We ran DFT-r2SCAN on an O atom (bonded to 3 In and 1 Ga; 2.65 Å from the defect) at an O vacancy (charge 0; the missing O was bonded to 3 In and 1 Ga; nearest metals Ga at 1.6 Å, In at 1.9 Å, In at 2.4 Å, In at 2.5 Å and In at 3.7 Å) in amorphous In-Ga oxide (In:Ga = 3:1) (remark: not checked against measurements; a learned potential made the glass; with the core hole its sign may differ) and found that its initial-state O 1s binding energy relative to the average for oxygen in the defect-free film is 0.86 eV and its initial-state O 1s core-level shift (CLS) from the same atom's binding energy in the pristine structure is 0.03 eV.
We ran r²SCAN+rVV10 on a W atom (bonded to 6 F, and to N of the surface) of intact adsorbed WF6 on pristine TiN(100) (surface coverage 0.86 nm⁻²) and found that its distance from W to its nearest bonded F neighbour is 1.89 angstrom, its longest W–F bond length is 2.07 angstrom, its W(adsorbate)-N(surface) bond distance is 2.06 angstrom and its z − z(top heavy atom of the adsorbate-free surface) is 2.1 angstrom.
We ran DFT-PBEsol on $\mathrm{N_{As}}$ in AlAs (charge state q = 0) and found that its interatomic separation r(N-Al) for the 4 Al atoms closest to N is 2.03 angstrom and its harmonic nitrogen–aluminum stretch constant for the 4 closest aluminum atoms is 3.3 eV/Å².
When a Zn atom (bonded to 4 O at 1.86 to 2.13 Å) in amorphous In-Ga-Zn oxide (In:Ga:Zn = 4:2:3) (defect-free, quenched sample 3) is calculated with DFT-r2SCAN (remark: such values missed their lab check; a learned potential made the glass), the ⁶⁷Zn quadrupolar coupling constant C_Q is 26.1 MHz and the EFG asymmetry parameter η is 0.63.
When the gas-phase reaction [Mo(OH)5]2 → 2 Mo(OH)5 is calculated with a collision-limit estimate on r²SCAN-D4//PBE0-D3(BJ) (remark: not checked against measurements; a ground state's spin is unsure), the log10 of the upper limit to the high-pressure-limit rate constant (s⁻¹) at 200 °C is 12.1.
We ran optB88-vdW//r²SCAN+rVV10 on the reaction MoCl5 → MoCl4* + Cl* at a full inhibitor layer of 3-hexyne (bound by hexyne + H* → C6H11*; 2.5 per nm²) on OH-terminated amorphous HfO$_{2}$ (6.7 OH nm⁻²) (surface cell area 1.19 nm²) (remark: not checked against measurements; in the adsorbed product the ligand only bridges to the surface; includes a rearrangement of the surface; one patch of a glass that a learned potential made) and found that its ΔE$_{rxn}$ (separated reactants → adsorbed products) is -1.61 eV.
When an ordered alloy with Sn substituting for 1 of 8 Ge atoms in Ge (space group Fd$\bar{3}$m, #227) (P$\bar{4}$3m Ge$_{7}$Sn cell, zero net charge, [111] tensile loading, transverse and shear stresses relaxed) is calculated with DFT-r2SCAN, the length of the most stretched Ge–Ge bond at 0% tensile strain is 2.484 angstrom, the length of the most stretched Ge–Ge bond at 1% tensile strain is 2.500 angstrom, the length of the most stretched Ge–Ge bond at 2.5% tensile strain is 2.525 angstrom, the length of the most stretched Ge–Ge bond at 5% tensile strain is 2.570 angstrom, the length of the most stretched Ge–Ge bond at 7.5% tensile strain is 2.622 angstrom and the length of the most stretched Ge–Ge bond at 10% tensile strain is 2.679 angstrom.
We ran DFT-PBEsol on the step along [1-210] (that of faces tilted towards (10-10)) on the (10-11) surface of Ru (space group P63/mmc) (unreconstructed, terrace ending in a close pair of planes, one layer high, from the vicinal (20-21) surface with terraces 8.5 Å wide, lowest-energy edge termination in PBEsol, whose least coordinated atom is Ru with 8 neighbours) (remark: the same calculation in r2SCAN+rVV10 missed its lab check; depends on the convention for the terraces' area, here their perpendicular projection) and found that its step formation energy E$_{step}$ per unit cell along the step is 300 meV and its step line energy is 111.5 meV/Å.
We ran HSE06-D3//r²SCAN+rVV10 on RuO$_{4}$ on amorphous Si$_{2}$N$_{2}$O with 1.7 NH$_{2}$/nm², 3.4 OH/nm² and 3.4 NH/nm² (intact molecule, surface coverage 0.85 nm^-2) (remark: not checked against measurements; the gap nearly closes, so it's sensitive to the cell and method; one small patch, and a learned potential made the glass; the surface is metastable, as it has a lower form; at best metastable, as a reacted form is lower in r2SCAN+rVV10) and found that its adsorbate binding energy E$_{b}$ (more negative = stronger binding) is -0.55 eV.
We ran r²SCAN+rVV10//rev-vdW-DF2 on the reaction SiHN(C(CH3)(NCH3))(CH3)* → SiN(C(CH3)(NCH3))(CH3)* + H* on Cu(111) (remark: not checked against measurements) and found that its ΔE$_{rxn}$ (species adsorbed separately) is -0.07 eV.
We ran dielectric-dependent range-separated hybrid r²SCAN on the (CH)_Te substitutional defect in an isolated GaTe monolayer (remark: such values missed their lab check) and found that its trap level E$_{t}$ − E$_{v}$ (-1/0) is 0.85 eV, its trap depth E$_{c}$ − E$_{t}$ (-1/0) is 1.99 eV and its (0/-1) charge transition level relative to the vacuum level is -5.24 eV.
We ran a collision-limit estimate on ωB97M(2)//PBE0-D3(BJ) with Lindemann falloff on the gas-phase reaction CH3NHCCH → CHCNH + CH3 (remark: not checked against measurements) and found that its log10 of the upper-bound first-order rate constant (s⁻¹) at 300 °C under 100 Pa of N$_{2}$ is -8.7.
When wurtzite-structure ZnO with 4.17% cation-site occupancy by titanium and 4.17% charge-compensating metal-site vacancies (no applied stress, one SQS realization with cell contents Zn$_{44}$Ti$_{2}$O$_{48}$, uniformly poled (one domain)) is calculated with DFT-HSE06 (remark: the same calculation in r2SCAN+rVV10 missed its lab check), the 33 component of the piezoelectric strain tensor d is 11.6 pm/V, the 31 component of the piezoelectric strain tensor d is -5.5 pm/V, the 15 component of the piezoelectric strain tensor d is -9.6 pm/V and the d33,f (clamped film, along c) is 6.36 pm/V.
When polar orthorhombic (Pca21) HfO2 with Ba on 9.38% of the cation sites and compensating vacancies on 4.69% of the O sites (stress-free, one quasi-random Hf29Ba3O61 cell, single domain, axis 1 the long one and 3 along the polarization as counted from fluorite) is calculated with r²SCAN+rVV10 (remark: not checked against measurements; a more distorted form of the stress-free polar phase is lower), the e33 piezoelectric coefficient is -1.69 C/m², the e31 piezoelectric coefficient is -1.63 C/m², the e32 piezoelectric coefficient is -1.79 C/m², the e15 piezoelectric coefficient is -0.22 C/m² and the e24 piezoelectric coefficient is 0.34 C/m².
When one K atom on free-standing monolayer 1H-WS2 with two neighbouring empty S columns is calculated with RPBE on r²SCAN+rVV10 geometries (remark: the same calculation in r2SCAN+rVV10 missed its lab check), the maximum binding energy over all sites, relative to the free atom (positive = bound) is 2.32 eV, the transition-state energy for penetration relative to the free atom is 3.90 eV, the relative energy of the deepest site (zero: adatom on pristine sheet) is -1.57 eV and the energy difference between the penetration transition state and an adatom on the pristine sheet, positive if the transition state is higher is 4.65 eV.
We ran one-shot HSE06 on r²SCAN+rVV10 orbitals and geometries on a free-standing (001) film of 8 cation layers cut from monoclinic (P21/c) Hf0.5Zr0.5O2 (Hf and Zr in alternate planes, with 2 × (O replaced by 2 F) on each face per 27 Å² cell) (remark: not checked against measurements; the k-mesh can miss a band edge) and found that its ionization energy of the surface with the higher vacuum level is 10.25 eV, its ionisation potential referenced to the lower of the two faces' vacuum levels is 10.16 eV, its depth of the conduction band minimum below the higher of the two surface vacuum levels is 4.72 eV, its electron affinity (E$_{vac}$ − E$_{C}$), lower-E$_{vac}$ surface is 4.63 eV and its calculated electronic band gap (counting any surface states) is 5.53 eV.
We ran DFT-PBEsol on the (41-54) twin boundary in WC-type MoP (remark: not checked against measurements) and found that its excess energy of the grain boundary per unit area is 1.821 J m⁻².
We ran LAK on r²SCAN geometries on InAs (F-43m) with S replacing 1.56% of the As atoms (2.8×10²⁰ cm⁻³) (periodic impurity array (q = 0), undoped r2SCAN+rVV10 latt. params., w/o SOC) (remark: the same calculation in HSE06 missed its lab check; the sampled k-points may miss some valleys) and found that its absorption-edge blueshift for the pristine host with as many added electrons and a uniform compensating background is 1.149 eV, its Drude effective mass of the pure host with as many conduction electrons on a homogeneous positive background is 0.242 m_0 and its unscreened ω$_{p}$ of the jellium-compensated pristine host at equal electron concentration is 1.26 eV.
When N$_{2}$O adsorbed on OH-terminated amorphous InGaZnO$_{4}$ (6.9 OH nm⁻²) (intact molecule, surface coverage 0.86 nm^-2) is calculated with rev-vdW-DF2//r²SCAN+rVV10 (remark: not checked against measurements; one small patch, and a learned potential made the glass; the surface is metastable, as it has a lower form), the adsorbate binding energy E$_{b}$ (more negative = stronger binding) is -0.30 eV.
When the reaction O-H* + Zr(NMe2)4 → O-Zr(NMe2)3* + HNMe2 (Zr(NMe2)4 = tetrakis(dimethylamido)zirconium) on OH-terminated amorphous Al$_{2}$O$_{3}$ (7.2 OH nm⁻²) (surface cell area 1.11 nm²) is calculated with optB88-vdW//r²SCAN+rVV10 (remark: not checked against measurements; one patch of a glass that a learned potential made; the slab has a lower form), the ΔE$_{rxn}$ (separated reactants → adsorbed products) is -2.98 eV, the overall reaction energy, separated reactants to separated products is -2.59 eV and the energy of desorption of the volatile product is 0.39 eV.
We ran PBEsol ΔSCF on r²SCAN+rVV10 geometries on an O atom (in C2H4O2; bonded to C, and to Si of the surface) of reacted acetic acid (inserted into a surface Si-Si bond) on Si(100)-(2×1) with every dimer capped by one NH$_{2}$ and one H, the NH$_{2}$ groups aligned on one side of the row (surface coverage 0.85 nm⁻²) (remark: not checked against measurements; other products may be lower) and found that its chemical shift ΔE$_{b}$ of the oxygen 1s binding energy relative to oxygen bonded to carbon in AcOH vapour is -2.37 eV.
When dissociative electron attachment to gas-phase SeO yielding O⁻ and Se is calculated with CCSD(T)//ωB97X-D3(BJ) (remark: not checked against measurements), the thermochemical onset at 0 K is 2.90 eV.
We ran self-consistent HSE06 on r²SCAN+rVV10 geometries on the short-circuited Hf/wz-Al$_{0.67}$Sc$_{0.33}$N/Hf heterostructure with all layers (0001)-oriented (hcp hafnium contacts strained to fit a film 8 cation layers thick, ordered alloy with the less common cation in zigzag chains, single polarization domain) (remark: not checked against measurements; an interface reacted; a band edge is near the Fermi level in r2SCAN+rVV10, so carriers may spill into the film; a hybrid is unreliable in the metal) and found that its electric field across the film thickness (negative when opposing the polarisation) is 5.1 MV/cm.
When the N(CH$_{3}$)$_{2}$ adlayer on the Mo/Si-terminated (110) surface of tetragonal MoSi$_{2}$ (supercell area of 1.25 nm²) is calculated with RPBE//rev-vdW-DF2 (remark: not checked against measurements; a forced packing, past saturation), the ΔE$_{f}$ per adsorbate at θ = 6.4 nm⁻² (ref. CH$_{4}$(g), NH$_{3}$(g), H$_{2}$(g)) is 3.59 eV.